Simulation summary

Formula & System & Method & Remark & Initial-state O 1s binding-energy shift (relative to its element's mean in the defect-free film) [eV] & Initial-state O 1s binding-energy shift (relative to the same atom without the defect) [eV] \\
\hline
amorphous indium gallium zinc oxide with an atomic ratio of In:Ga:Zn = 2:2:1 & O atom (bonded to 2 In and 1 Ga; 3.05 Å from the defect) at interstitial H (charge -1; as H on metal; nearest metals Zn at 1.6 Å, In at 2.0 Å, In at 3.3 Å, Ga at 3.4 Å and In at 3.6 Å) & r²SCAN & not checked against measurements; a learned potential made the glass; usually not the lowest form at this charge; includes a lasting rearrangement of the glass; without the cell's charged background, about 0.2 eV higher per unit of positive charge; with the core hole its sign may differ & -0.28 & -0.14 \\
amorphous indium gallium zinc oxide with an atomic ratio of In:Ga:Zn = 1:3:2 & O atom (bonded to 1 In, 1 Ga and 1 Zn; 3.58 Å from the defect) at an O vacancy holding two H (charge +2; as one H on metal and a hydroxyl; the missing O was bonded to 2 In and 1 Ga; nearest metals Ga at 1.9 Å, In at 2.1 Å, In at 2.2 Å, Ga at 3.2 Å and Ga at 3.2 Å) & r²SCAN & not checked against measurements; a learned potential made the glass; without the cell's charged background, about 0.2 eV higher per unit of positive charge; with the core hole its sign may differ & -0.16 & 0.43 \\
amorphous indium gallium zinc oxide with an atomic ratio of In:Ga:Zn = 2:1:1 & O atom (bonded to 1 In, 1 Ga and 1 Zn; 3.74 Å from the defect) at interstitial H (charge +1; as a hydroxyl; nearest metals In at 2.6 Å, In at 2.7 Å, In at 2.7 Å, Zn at 2.8 Å and Ga at 3.2 Å) & r²SCAN & not checked against measurements; a learned potential made the glass; without the cell's charged background, about 0.2 eV higher per unit of positive charge; with the core hole its sign may differ & -0.33 & 0.12 \\
a-In₂O₃ & O atom (bonded to 4 In; 3.85 Å from the defect) at an O vacancy holding one H (charge +1; as H on metal; the missing O was bonded to 3 In; nearest metals In at 2.3 Å, In at 2.7 Å, In at 2.8 Å, In at 2.8 Å and In at 3.6 Å) & r²SCAN & not checked against measurements; a learned potential made the glass; without the cell's charged background, about 0.2 eV higher per unit of positive charge; with the core hole its sign may differ & 0.68 & 0.15 \\
amorphous indium gallium zinc oxide with an atomic ratio of In:Ga:Zn = 5:1:6 & O atom (bonded to 4 Zn; 2.91 Å from the defect) at interstitial H (charge -1; as H on metal; nearest metals Zn at 1.6 Å, In at 2.0 Å, Zn at 3.0 Å, Ga at 3.1 Å and Zn at 3.2 Å) & r²SCAN & not checked against measurements; a learned potential made the glass; usually not the lowest form at this charge; without the cell's charged background, about 0.2 eV higher per unit of positive charge; with the core hole its sign may differ & -0.22 & -0.06 \\
a-Ga₂O₃ & O atom (bonded to 3 Ga; 3.20 Å from the defect) at interstitial H (charge -1; as a hydroxyl; nearest metals Ga at 2.4 Å, Ga at 2.5 Å, Ga at 2.5 Å, Ga at 2.6 Å and Ga at 2.9 Å) & r²SCAN & not checked against measurements; a learned potential made the glass; metals trap two of the electrons, and in HSE06 such forms are almost never as stable as charge +1; without the cell's charged background, about 0.2 eV higher per unit of positive charge; with the core hole its sign may differ & -0.07 & -0.51 \\
reduced-density amorphous InGaZnO₄ (ρ = 5.53 g cm⁻³) & O atom (bonded to 2 Ga and 2 Zn; 3.79 Å from the defect) at an O vacancy holding one H (charge +1; as H on metal; the missing O was bonded to 1 In and 2 Zn; nearest metals Zn at 1.5 Å, Zn at 1.6 Å, In at 2.5 Å, Ga at 2.9 Å and Zn at 3.4 Å) & r²SCAN & not checked against measurements; a learned potential made the glass; without the cell's charged background, about 0.2 eV higher per unit of positive charge; with the core hole its sign may differ & 0.03 & -0.04 \\
amorphous indium gallium zinc oxide with an atomic ratio of In:Ga:Zn = 1:3:6 & O atom (bonded to 1 In and 2 Ga; 3.32 Å from the defect) at interstitial H (charge +1; as a hydroxyl; nearest metals Ga at 2.3 Å, Zn at 2.5 Å, In at 2.6 Å, In at 2.9 Å and Ga at 2.9 Å) & r²SCAN & not checked against measurements; a learned potential made the glass; without the cell's charged background, about 0.2 eV higher per unit of positive charge; with the core hole its sign may differ & 0.20 & 0.22 \\
amorphous indium gallium oxide with an atomic In:Ga ratio of 1:1 & O atom (bonded to 1 In and 3 Ga; 3.04 Å from the defect) at an O vacancy (charge 0; the missing O was bonded to 1 In and 2 Ga; nearest metals Ga at 1.7 Å, Ga at 1.7 Å, In at 2.5 Å, In at 2.9 Å and Ga at 3.2 Å) & r²SCAN & not checked against measurements; a learned potential made the glass; with the core hole its sign may differ & -0.15 & -0.04 \\
amorphous indium gallium zinc oxide with an atomic ratio of In:Ga:Zn = 2:1:2 & O atom (bonded to 2 Ga and 1 Zn; 3.71 Å from the defect) at an O vacancy holding one H (charge -1; as H on metal; the missing O was bonded to 1 In, 1 Ga and 1 Zn; nearest metals Ga at 1.9 Å, Zn at 1.9 Å, In at 2.2 Å, In at 3.5 Å and Ga at 3.5 Å) & r²SCAN & not checked against measurements; a learned potential made the glass; it may ionize in a larger cell; metals trap two of the electrons, and in HSE06 such forms are almost never as stable as charge +1; without the cell's charged background, about 0.2 eV higher per unit of positive charge; with the core hole its sign may differ & 0.18 & 0.00 \\
amorphous indium gallium zinc oxide with an atomic ratio of In:Ga:Zn = 1:2:1 & O atom (bonded to 1 In and 2 Ga; 2.76 Å from the defect) at interstitial H (charge -1; as a hydroxyl; nearest metals Ga at 2.3 Å, Zn at 2.3 Å, In at 2.6 Å, Ga at 2.8 Å and Ga at 3.0 Å) & r²SCAN & not checked against measurements; a learned potential made the glass; it may ionize in a larger cell; metals trap two of the electrons, and in HSE06 such forms are almost never as stable as charge +1; without the cell's charged background, about 0.2 eV higher per unit of positive charge; with the core hole its sign may differ & 0.30 & 0.07 \\
amorphous In-Zn oxide (In:Zn = 1:1) & O atom (bonded to 1 In and 3 Zn; to 1 In and 2 Zn without the defect; 3.71 Å from the defect) at interstitial H (charge -1; as H on metal; nearest metals Zn at 1.6 Å, In at 1.9 Å, Zn at 2.4 Å, Zn at 2.7 Å and In at 2.8 Å) & r²SCAN & not checked against measurements; a learned potential made the glass; usually not the lowest form at this charge; without the cell's charged background, about 0.2 eV higher per unit of positive charge; with the core hole its sign may differ & 0.12 & 0.28 \\